DFT results

reaction Ti(N(CH3)2)2* + H* → Ti(N(CH3)2)* + HN(CH3)2* on Al-terminated Al3Ti(110); harmonic transition-state theory on r2SCAN+rVV10//rev-vdW-DF2 (remark: the same calculation in rev-vdW-DF2 missed its lab check on barriers; may include the slab's own magnetism; the saddle is only one stage's, and another may be higher; DFT didn't follow the whole path); log10 of the forward rate coefficient in s⁻¹ per surface site at 200 °C, for unit coverages of the reactants -3.6; log10 of the forward rate coefficient in s⁻¹ per surface site at 300 °C, for unit coverages of the reactants -0.5; log10 of the forward rate coefficient in s⁻¹ per surface site at 400 °C, for unit coverages of the reactants 1.6
elementary step MoHO2F* + * → MoO2F* + H* on Mo(110); harmonic transition-state theory on r2SCAN+rVV10//rev-vdW-DF2 (remark: the same calculation in rev-vdW-DF2 missed its lab check on barriers); log10 k_fwd (s⁻¹) at 200 °C 11.5; log10 k_fwd (s⁻¹) at 300 °C 11.8; log10 k_fwd (s⁻¹) at 400 °C 12.0; log10 kb (s⁻¹ per site, unit coverages) at 300 °C 9.7
SiCl2I(a) → SiCl2(a) + I(a) on the Si-terminated (111) face of NiSi2; harmonic transition-state theory on optB88-vdW//rev-vdW-DF2 (remark: the same calculation in rev-vdW-DF2 missed its lab check on barriers); log10 k_fwd (s⁻¹) at 200 °C 4.5; log10 k_fwd (s⁻¹) at 300 °C 5.9; log10 k_fwd (s⁻¹) at 400 °C 6.9; log10 kb (s⁻¹ per site, unit coverages) at 300 °C 5.5
Al(CH3)3F(ads) → Al(CH3)2F(ads) + CH3(ads) on Al3Ta(110) with Al termination; harmonic transition-state theory on optB88-vdW//rev-vdW-DF2 (remark: the same calculation in rev-vdW-DF2 missed its lab check on barriers); log10 k_fwd (s⁻¹) at 200 °C 8.6; log10 k_fwd (s⁻¹) at 300 °C 9.2; log10 k_fwd (s⁻¹) at 400 °C 9.6; log10 kb (s⁻¹ per site, unit coverages) at 300 °C 7.0
reaction Ti(N(CH3)2)3Cp(NH)* → Ti(N(CH3)2)2Cp(NH)* + N(CH3)2* on N/Ti-terminated TiN(100); harmonic transition-state theory on RPBE//rev-vdW-DF2; log10 k_fwd (s⁻¹) at 200 °C 13.0; log10 k_fwd (s⁻¹) at 300 °C 13.1; log10 k_fwd (s⁻¹) at 400 °C 13.1; log10 kb (s⁻¹ per site, unit coverages) at 300 °C -0.7
reaction Ru(Me-amd)2(CO)* → Ru(Me-amd)2* + CO* on Ru(10-11), Me-amd: N,N'-dimethylacetamidinate; harmonic transition-state theory on RPBE//rev-vdW-DF2; log10 k_fwd (s⁻¹) at 200 °C 10.9; log10 k_fwd (s⁻¹) at 300 °C 11.3; log10 k_fwd (s⁻¹) at 400 °C 11.6; log10 kb (s⁻¹ per site, unit coverages) at 300 °C 8.0
the reaction COOH* → CO* + OH* on Si-terminated C49-TiSi2(021) (axes a < c < b); harmonic transition-state theory on optB88-vdW//rev-vdW-DF2 (remark: the same calculation in rev-vdW-DF2 missed its lab check on barriers); log10 k_fwd (s⁻¹) at 200 °C 6.1; log10 k_fwd (s⁻¹) at 300 °C 7.5; log10 k_fwd (s⁻¹) at 400 °C 8.5; log10 kb (s⁻¹ per site, unit coverages) at 300 °C -0.8
reaction Mo((CH3)3CN)2(N(CH3)2)(NH)* → Mo((CH3)3CN)2(N(CH3)2)* + NH* on Mo/N-terminated β-Mo2N(001); harmonic transition-state theory on RPBE//rev-vdW-DF2 (remark: the program warned about an electronic state); log10 k_fwd (s⁻¹) at 200 °C 1.9; log10 k_fwd (s⁻¹) at 300 °C 3.8; log10 k_fwd (s⁻¹) at 400 °C 5.2; log10 kb (s⁻¹ per site, unit coverages) at 300 °C 3.2
reaction Rh(cod)(Cp)* → Rh(cyclo[CCHCHCHCH])(cod)* + H* on Rh(111) precovered with 5.1 O per nm², 1.57 nm² cell, cod: 1,5-cyclooctadiene; harmonic transition-state theory on optB88-vdW//rev-vdW-DF2 (remark: the same calculation in rev-vdW-DF2 missed its lab check on clean surfaces' barriers; the barrier may be too high, as the path starts above the reactants' lowest state; may be too fast, as any rise to the separated fragments isn't counted); log10 k_fwd (s⁻¹) at 200 °C 8.2; log10 k_fwd (s⁻¹) at 300 °C 9.1; log10 k_fwd (s⁻¹) at 400 °C 9.7
dissociation of adsorbed Ta(HBr)(NH2) to adsorbed Ta(NH2) and HBr on N-terminated ε-TaN(10-11); harmonic transition-state theory on RPBE//rev-vdW-DF2; log10 k_fwd (s⁻¹) at 200 °C 8.5; log10 k_fwd (s⁻¹) at 300 °C 9.4; log10 k_fwd (s⁻¹) at 400 °C 10.0; log10 kb (s⁻¹ per site, unit coverages) at 300 °C 9.8
CH2NH(ads) → CH2(ads) + NH(ads) on NbSi2(10-12) with Si termination; harmonic transition-state theory on optB88-vdW//rev-vdW-DF2 (remark: the same calculation in rev-vdW-DF2 missed its lab check on barriers; the surface itself rearranges); log10 k_fwd (s⁻¹) at 200 °C 5.2; log10 k_fwd (s⁻¹) at 300 °C 6.7; log10 k_fwd (s⁻¹) at 400 °C 7.7; log10 kb (s⁻¹ per site, unit coverages) at 300 °C -4.3; log10 of the reactive uptake coefficient per gas-surface collision at T = 300 °C 0.0
dissociation of adsorbed Mo(OH) into adsorbed MoO and H on Mo/Si-terminated tetragonal MoSi2(110); harmonic transition-state theory on RPBE//rev-vdW-DF2; log10 k_fwd (s⁻¹) at 200 °C -1.8; log10 k_fwd (s⁻¹) at 300 °C 0.6; log10 k_fwd (s⁻¹) at 400 °C 2.3; log10 kb (s⁻¹ per site, unit coverages) at 300 °C 3.0
Al(iPr-amd)(C2H5)2* → Al(C2H5)2* + iPr-amd* on Al/Co-terminated CoAl(110), iPr-amd: N,N'-diisopropylacetamidinate; harmonic transition-state theory on r2SCAN+rVV10//rev-vdW-DF2 (remark: the same calculation in rev-vdW-DF2 missed its lab check on barriers; the slab's lower magnetic state isn't used); log10 k_fwd (s⁻¹) at 200 °C 12.5; log10 k_fwd (s⁻¹) at 300 °C 12.6; log10 k_fwd (s⁻¹) at 400 °C 12.7; log10 kb (s⁻¹ per site, unit coverages) at 300 °C 7.1; log10 of the reactive uptake coefficient per gas-surface collision at T = 300 °C 0.0
reaction Al(CH3CH(CH2)CH3)3* + Ni(tmeda)Cl2* → Al(CH3CH(CH2)CH3)3Cl* + Ni(tmeda)Cl* on Al/Ni-terminated NiAl(110), tmeda: tetramethylethylenediamine; harmonic transition-state theory on r2SCAN+rVV10//rev-vdW-DF2 (remark: the same calculation in rev-vdW-DF2 missed its lab check on barriers; only an estimate, as no saddle converged); log10 of the forward rate coefficient in s⁻¹ per surface site at 200 °C, for unit coverages of the reactants 5.2; log10 of the forward rate coefficient in s⁻¹ per surface site at 300 °C, for unit coverages of the reactants 6.2; log10 of the forward rate coefficient in s⁻¹ per surface site at 400 °C, for unit coverages of the reactants 7.0; log10 kb (s⁻¹ per site, unit coverages) at 300 °C 3.1
CH3N(C)CHCN(CH2)CH3 + O → CH3N(C)CHCN(CH)CH3 + OH reaction with all species adsorbed on Co(0001); harmonic transition-state theory on RPBE//rev-vdW-DF2; log10 of the forward rate coefficient in s⁻¹ per surface site at 200 °C, for unit coverages of the reactants 2.7; log10 of the forward rate coefficient in s⁻¹ per surface site at 300 °C, for unit coverages of the reactants 4.5; log10 of the forward rate coefficient in s⁻¹ per surface site at 400 °C, for unit coverages of the reactants 5.8; log10 kb (s⁻¹ per site, unit coverages) at 300 °C 3.5
decomposition of adsorbed cyclo[CH(SiCl)CHCHCHCH] to adsorbed cyclo[CH(Si)CHCHCHCH] and adsorbed Cl on Si-terminated PtSi(011) (cell axes b < a < c); harmonic transition-state theory on optB88-vdW//rev-vdW-DF2 (remark: the same calculation in rev-vdW-DF2 missed its lab check on barriers; only an estimate, as no saddle converged); log10 k_fwd (s⁻¹) at 200 °C 6.7; log10 k_fwd (s⁻¹) at 300 °C 7.7; log10 k_fwd (s⁻¹) at 400 °C 8.5; log10 kb (s⁻¹ per site, unit coverages) at 300 °C 6.8